Calculated properties

compound & system & method & remark & ΔE$_{rxn}$ for the ligand-uptake step [eV] \\
\hline
CoCl$_{2}$(10$\bar{1}$4) slab & reaction Co(py)* + pyridine(g) → Co(py)2* (py = pyridine) at a top Co atom (originally bonded to 5 Cl), 1.49 nm^2 surface supercell & HSE06-D3(BJ)//r²SCAN+rVV10 & not checked against measurements & -0.41 \\
fluorinated ($\bar{1}$11) surface of monoclinic ZrO$_{2}$ with 18.0 F atoms per nm² & reaction Zr* + F* + HI(g) → ZrI* + HF(g) at a top Zr atom (originally bonded to already come out onto the surface, 6.4 Å from its site, and has 6 F), 1.33 nm² cell of a rebuilt version of the surface & r²SCAN+rVV10 & not checked against measurements; the surface has many rebuilt forms, and lower ones may exist; the surface is metastable, as it has a lower form & 0.33 \\